Computed values

Task: estimate the rev-vdW-DF2 result for Al(CH3)2 on the Al/Ir-terminated IrAl(110) surface at an initial Ir adatom coverage of 15.6 nm⁻² (surface cell area 1.02 nm²) (remark: this method missed its lab check on clean surfaces; an adsorbed state may be short-lived).
Answer: E_form (ref. Al(s), CH4(g), H2(g)) -1.02 eV and shift in adsorption energy vs. the clean surface (positive if weaker) -0.54 eV

Q: What does optB88-vdW//rev-vdW-DF2 give for CHCHCHC on η2-CuAl(001), Al/Cu termination, axes chosen so that b < c < a (remark: the same calculation in rev-vdW-DF2 missed its lab check)?
A: The E_f (vs. CH4(g), H2(g)) is 5.02 eV.

Q: What does PBEsol ΔSCF on r²SCAN+rVV10 geometries give for a surface Ir atom (bonded to 9 Ir, and to C of the adsorbate; 1.2 Å below the adsorbate-free surface's top heavy atom) beside intact adsorbed HCHO on Ir(111)-(2×2)-O (θ = 1/4, fcc sites) (surface coverage 0.98 nm⁻²) (remark: at best metastable, as a reacted form is lower)?
A: The Ir 4f7/2 core-level binding energy (CLBE, Fermi-level reference, aligned to one measured peak) is 60.34 eV and the Ir 4f7/2 BE shift from the substrate signal is -0.47 eV.

Q: What does harmonic transition-state theory on RPBE//rev-vdW-DF2 give for the reaction Al(C2H5)(Cp)* → Al(C2H5)* + (Cp)* on Al/Cu-terminated θ-CuAl2(101)?
A: The 200 °C forward rate constant, log10(k/s⁻¹) is 11.3, the 300 °C forward rate constant, log10(k/s⁻¹) is 11.6, the 400 °C forward rate constant, log10(k/s⁻¹) is 11.8 and the log10 of the backward rate constant in site⁻¹ s⁻¹ at 300 °C and unit coverages is 9.7.

Q: What does DD-PBE0 give for hydrogen-occupied oxygen vacancy (one H) in a-In-Sn-Zn-O, metal atomic ratio In:Sn:Zn = 3:1:2 (remark: a learned potential made the glass; not checked against measurements; only 6 of 12 sites gave a value; in r2SCAN it would probably ionise first at some sites)?
A: The standard deviation over sites of the lowest single-hop migration barrier for H moving between metal atoms, charge state +1 is 0.59 eV.

Q: What does LAK on r²SCAN geometries give for an O vacancy with one H 2.0 Å away (charge 0; as H on metal; the missing O was bonded to 2 Ga and 1 Zn; the metals nearest to the vacant site are Ga at 1.6 Å, Zn at 2.1 Å, Ga at 2.3 Å, Ga at 3.1 Å and Zn at 3.1 Å) in a-In–Ga–Zn–O with cation ratio In:Ga:Zn = 1:2:1 (remark: not checked against measurements; a learned potential made the glass; this form is never the stable one in HSE06)?
A: The RMS field spread σ_B of the whole In, Ga and H EPR hyperfine pattern about its center of gravity is 59.8 mT, the rms width of the whole ESR spectrum from In, Ga and H hyperfine coupling with the dominant nucleus omitted is 4.1 mT and the unpaired-spin participation ratio relative to the cell size (about 170 atoms) is 0.041.

Task: estimate the HSE06 on r²SCAN geometries result for a Ga atom (bonded to 5 O; 3.15 Å from the defect) at interstitial H (charge -1; as a hydroxyl; nearest metals Zn at 2.7 Å, Ga at 2.7 Å, Ga at 2.9 Å, In at 2.9 Å and Ga at 3.2 Å) in amorphous In-Ga-Zn oxide (In:Ga:Zn = 1:3:2) (remark: such values missed their lab check; a learned potential made the glass; metals trap two of the electrons, and in HSE06 such forms are almost never as stable as charge +1).
Answer: C_Q(⁷¹Ga) 13.3 MHz

Q: What does TASK give for O interstitial near the amorphous Al2O3/amorphous InGaZnO4 interface (on the a-Al2O3 side, 5.0 Å from interface 2, bonds: 1 O at charge +2, 3 Al at charge -2) (remark: one site in one model; not converged with the cell's size; its depth differs with its charge; the same calculation in HSE06 missed its lab check)?
A: The effective correlation energy U for defect charge q = +1 is -0.17 eV, the effective correlation energy U for defect charge q = 0 is 0.97 eV and the effective correlation energy U for defect charge q = -1 is -0.02 eV.

Task: estimate the ωB97M-V/C-PCM//B3LYP-D4 with no outer waters and a literature proton hydration energy result for the dissociation step [Ru(C2H3O2)2(H2O)4]⁺ = [Ru(C2H3O2)2(OH)(H2O)3] + H⁺ (aqueous) (ligand, in any protonation state: acetate) (remark: the same calculation in ωB97M-V/SMD missed its lab check).
Answer: −log K_a at 25 °C -2.6

Q: What does r2SCAN meta-GGA give for H_i defect in amorphous In-Sn oxide, cation ratio In:Sn = 5:1 (charge +1, hydroxyl O bonded to In at 2.16 and 2.17 Å, next O at 1.65 Å from H) (remark: a learned potential made the glass; this method's wavenumbers just missed their lab check)?
A: The harmonic O–H bond-stretching wavenumber is 3142 cm^-1, the oxygen–hydrogen bond length is 0.991 angstrom and the Bader net charge on hydrogen is 0.60 e.

Q: What does LC-ωPBE-D3(BJ)/SMD//B3LYP-D4 give for the cleavage of the Ge–Si bond by aqueous OH⁻ in the GeH2(SiH3)-SiH3 cluster model of SiGe (no further explicit solvent waters, etchant at 1 M, direct pathway, no adduct) (remark: this method missed its lab check; with so few waters the separated reactants lie too high, so the etchant seems too reactive)?
A: The ΔG of the reactant complex vs. separated reactants (25 °C) is 18.4 kJ mol⁻¹, the ΔG of the intermediate vs. separated reactants (bond broken, new group bound to the center, 25 °C) is 66.1 kJ mol⁻¹, the Gibbs free energy of the second transition state (H transfer) relative to the separated reactants at 25 °C is 86.6 kJ mol⁻¹ and the product-complex free energy at 25 °C, referenced to the free reactants is 23.3 kJ mol⁻¹.

Q: What does r²SCAN ΔSCF on r²SCAN+rVV10 geometries give for a surface O atom (bonded to Al, and to C of the adsorbate; 2.0 Å below the adsorbate-free surface's top heavy atom) beside reacted CF2 (split into CF (on Al and O) and F (on Al)) on amorphous Al2O3 with 7.2 F per nm² (coverage 0.90 per nm²) (remark: its lab check passed, but had no case like this; one small patch, and a learned potential made the glass; the surface is metastable, as it has a lower form; other products may be lower)?
A: The O 1s binding energy (referenced to the vacuum level of the adsorbate-free surface, calibrated to one measured line) is 540.11 eV, the O 1s BE shift from the substrate signal is 2.39 eV, the initial-state contribution to the O 1s core-level shift relative to the substrate peak is 1.76 eV and the relaxation contribution to the O 1s chemical shift with respect to the substrate peak is 0.63 eV.

Task: estimate the r²SCAN+rVV10 on r²SCAN geometries result for an extra Co atom in amorphous ZrO2 (mean over cells' lowest sites) (remark: not checked against measurements; a learned potential made the glass).
Answer: transition level ε(3+/2+) measured from the VBM 1.03 eV and transition level ε(2+/+) measured from the VBM 2.79 eV

Task: estimate the HSE06 on r²SCAN geometries result for an O atom (bonded to 2 In and 1 Ga; 3.09 Å from the defect) at an O vacancy holding one H (charge +1; as H on metal; the missing O was bonded to 2 In and 1 Ga; nearest metals In at 1.9 Å, In at 2.1 Å, Ga at 2.7 Å, Ga at 3.1 Å and Ga at 3.4 Å) in a-In–Ga–Zn–O with cation ratio In:Ga:Zn = 3:2:1 (remark: such values missed their lab check; a learned potential made the glass).
Answer: ¹⁷O C_Q 4.98 MHz

Task: estimate the r2SCAN meta-GGA result for Mg on Si sites at the (211) twin boundary in C11b WSi2 (site of lowest segregation energy, one solute atom per 0.85 nm²).
Answer: minimum Mg-Si distance from the solute 2.55 angstrom, minimum Mg-W distance from the solute 2.76 angstrom, Q_Bader(Mg solute) 1.61 e and atomic volume of the Mg solute (Voronoi) 15.8 Å³

Q: What does transition-state theory on HSE06-D3(BJ)//r²SCAN+rVV10 give for the etch step (*C)2Si(OH)2 + H2O(g) → (*C)Si(OH)3 + *CH (H2O breaking the Si-C back bond; once the site has reacted with 1 H2O) on H-terminated 4H-SiC(0001) (one H per surface Si atom) (0.98 nm² surface cell) (remark: r2SCAN+rVV10 missed its lab check on barriers; on the hexagonally stacked one of this polytype's two terraces)?
A: The log10 of the elementary-step rate per free surface site in s⁻¹ from the gas at p = 1 Torr and T = 25 °C is -31.0, the log10 of the elementary-step rate per free surface site in s⁻¹ from the gas at p = 1 Torr and T = 250 °C is -17.1, the log10 of the elementary-step rate per free surface site in s⁻¹ from the gas at p = 1 Torr and T = 600 °C is -9.6, the log10(k/s⁻¹) for barrier crossing from the adsorbed state at 25 °C is -26.9, the log10(k/s⁻¹) for barrier crossing from the adsorbed state at 250 °C is -10.6 and the log10(k/s⁻¹) for barrier crossing from the adsorbed state at 600 °C is -2.0.

Task: estimate the r²SCAN+rVV10 result for a bilayer of GaSe-type Ga2SSe (Se-Ga-Ga-S from the bottom) on GaS with its upper layer shifted 1/6 of the cell's long diagonal from AbbA AbbA stacking (sites lettered from the bottom, anions in capitals, strained to a common lattice, AbbA BccB is at 1/3) (remark: not checked against measurements).
Answer: relative stacking energy (AbbA BccB set to zero) 36.90 meV per unit cell, interlayer separation measured between the facing planes of atoms 3.615 angstrom and potential step ΔV (upper minus lower vacuum) -225.8 mV

Task: estimate the r2SCAN meta-GGA result for an In atom (with a share of the trapped electrons; neighbours O at 2.15, 2.18, 2.18 and 2.22 Å; nearest metal In at 2.90 Å; 1.77 Å from the defect) at an O vacancy holding one H (charge -1; as H on metal; the missing O was bonded to 4 In; nearest metals In at 1.7 Å, In at 1.8 Å, In at 2.2 Å, In at 2.4 Å and Zn at 3.2 Å) in a-In–Ga–Zn–O with cation ratio In:Ga:Zn = 5:1:3 (remark: a learned potential made the glass; it may ionize in a larger cell; metals trap two of the electrons, and in HSE06 such forms are almost never as stable as charge +1).
Answer: defect-induced increase in the s-electron population of the atom's sphere 0.08

Q: What does HSE06 hybrid DFT give for near-interface O vacancy in HfO2/GaN(0001) (4.8 Å into the amorphous HfO2 from interface 1, the Ga face, (0001), of GaN against HfO2, total charge +1, reaction: H in the O vacancy → the vacancy + H on a nearby anion) (remark: one path at one site in one model; a higher saddle may be missing; not checked against measurements)?
A: The E_a (forward) is 2.60 eV and the activation energy of the reverse reaction is 0.55 eV.

Task: estimate the r²SCAN+rVV10 result for ZB GaN containing 12.5% beryllium and 12.5% germanium (cation basis) (no applied stress, one SQS realization with cell contents Ga36Be6Ge6N48).
Answer: effective coordination number around Ga 4.0, mean bond length of gallium atoms 1.937 angstrom, effective coordination number around Ge 4.0, mean bond length of germanium atoms 1.872 angstrom, effective coordination number around Be 3.9 and mean bond length of beryllium atoms 1.804 angstrom

Q: What does TASK give for near-interfacial V_O defect with one H atom added, a-SiO2 on a-InGaZnO4, model #2 (d_int = 6.6 Å (in a-InGaZnO4, from interface #1)) (remark: one site in one model; shallow levels aren't counted; the passivant doesn't stay bonded at the defect; the defect moves or rebonds away from this site; its depth differs with its charge)?
A: The stable defect charge from VBM to CBM of amorphous InGaZnO4 is 3 e.

Task: estimate the TASK on r²SCAN geometries result for MgZnO2 (Pmc2₁) with 6.25% Ta substitution for Mg (1.3×10²¹ cm⁻³) (ordered alloy, periodic array of neutral dopants, at the undoped r2SCAN lattice, site symmetry 1, no spin-orbit coupling) (remark: the same calculation in HSE06 missed its lab check; another form is close in energy, and other methods may prefer it).
Answer: calculated bandgap shift upon doping, measured between the host-like band edges 0.284 eV

Task: estimate the LAK on r²SCAN geometries result for a Ga atom (bonded to 5 O; 3.34 Å from the defect) at interstitial H (charge -1; as H on metal; nearest metals Zn at 1.6 Å, Ga at 1.8 Å, In at 2.8 Å, In at 3.1 Å and In at 3.3 Å) in a-In–Ga–Zn–O with cation ratio In:Ga:Zn = 2:1:2 (remark: such values missed their lab check; a learned potential made the glass; usually not the lowest form at this charge).
Answer: C_Q(⁷¹Ga) -16.5 MHz

Task: estimate the HSE06 on r²SCAN geometries result for a Zn atom (bonded to 4 O; 3.67 Å from the defect) at an O vacancy holding two H (charge 0; as two H on metals; the missing O was bonded to 1 In and 2 Ga; nearest metals In at 1.9 Å, Ga at 2.0 Å, Ga at 2.5 Å, Ga at 3.2 Å and Ga at 3.6 Å) in amorphous In-Ga-Zn oxide (In:Ga:Zn = 2:3:1) (remark: such values missed their lab check; a learned potential made the glass; includes a lasting rearrangement of the glass).
Answer: ⁶⁷Zn quadrupole coupling constant (C_Q) 20.4 MHz